DFT results

MACE-MPA-0 (machine-learned potential) predicts that tetragonal Nb<sub>5</sub>Se<sub>4</sub>(101) [I4/m, no. 87] (thickness t = 9.7 Å) has an E<sub>surf</sub> of 1.25 J m-2.
r²SCAN gives a Nb-on-Ti substitution (next to 6 Ge, 4 Si, 2 Ti and 2 W) in monoclinic Ge<sub>4</sub>Si<sub>4</sub>Ti<sub>3</sub>W [P2, no. 3] (site fraction 1/6) a substitution energy of 0.38 eV.
PBEsol+D3(BJ) predicts that a neutral vacancy on the Ga sublattice (site 6 of 6) in triclinic As<sub>2</sub>Ga<sub>6</sub>PSb<sub>3</sub> [P1, no. 1] (simulation box of 24 atoms) has a computed energy gap between occupied and unoccupied states of 0.000 eV.
r²SCAN predicts that a Mn-on-Ti substitution in tetragonal AuTi<sub>2</sub>V [P4<sub>2</sub>/mmc, no. 131] (site fraction 1/16) (remark: doubtful: the cells may be in different spin or electronic states, so their differences needn't come from the stated change) has a lattice constant a of 5.015 Å, a c-axis length of 4.979 Å, a ⟨d⟩ from the doped site to its 14 NNs of 2.890 Å and an atomic volume change ΔΩ/Ω<sub>0</sub> of 0.387 %.
LDA gives monoclinic ordered Cd<sub>0.8</sub>Hg<sub>0.2</sub>O(100) [C2/m, no. 12] (thickness t = 4.8 Å) (remark: doubtful: it includes the strain energy of another functional's geometry) an E<sub>surf</sub> of 1.45 J m-2.
GGA-PBEsol gives the (100) surface of Ta2NbW5 [I4/mmm] (4.5 Å film) a work function of 4.68 eV.
LDA gives cubic ordered LaSe<sub>0.75</sub>S<sub>0.25</sub> [Pm-3m, no. 221] a computed band gap E<sub>g</sub> of 0.00 eV.
r²SCAN+rVV10 predicts that Ga substituting for Zn in BeZn3S4 [P-43m] (1 in 12) has a substitution energy of 2.07 eV.
r²SCAN gives hexagonal PtSiZr(10-10) [P6<sub>3</sub>mc, no. 186] (thickness t = 14.6 Å) a work function of 4.91 eV.
MS-PBEl predicts that orthorhombic Mo<sub>4</sub>TaW(100) [Cmmm, no. 65] (thickness t = 8.9 Å) (remark: doubtful: it includes the strain energy of another functional's geometry) has an E<sub>surf</sub> of 3.09 J m-2.
HSE06 predicts that a neutral vacancy on the Se sublattice (site 2 of 2) in tetragonal ordered PbSe<sub>0.75</sub>Te<sub>0.25</sub> [I4/mmm, no. 139] (32-atom cell, μ<sub>i</sub> = μ<sub>i</sub>(pure element)) (remark: doubtful: it includes the strain energy of another functional's geometry) has a formation energy of 2.55 eV.
GGA-PBEsol predicts that a neutral vacancy on the C sublattice in trigonal Ag<sub>3</sub>C<sub>6</sub>CdKN<sub>6</sub> [P312, no. 149] (34-atom cell, μ<sub>i</sub> = μ<sub>i</sub>(pure element)) (remark: doubtful: it relaxed to a cell whose proportions differ from the given one's by over 8%) has a formation energy of 3.40 eV.
r²SCAN predicts that a slab cut parallel to the (110) plane of Ge<sub>2</sub>Pt (approximately 11 Å thick) has a density of states N(E) averaged over approximately E<sub>F</sub> ± 0.2 eV of 0.325 states/eV per atom.
r²SCAN+SOC gives triclinic Cu<sub>4</sub>Pt<sub>7</sub>(010) [P-1, no. 2] (thickness t = 4.6 Å) a work function of 5.33 eV.
MS-PBEl gives HfPdIn2 [P4/mmm] a density of states N(E) averaged over approximately E<sub>F</sub> ± 0.4 eV of 0.414 states/eV per atom.
HSE06@PBE predicts that an ultrathin sheet of Janus SSeSn [P3m1, no. 156] (2-layer) (remark: doubtful) has an ionization potential (IP) of 6.86 eV.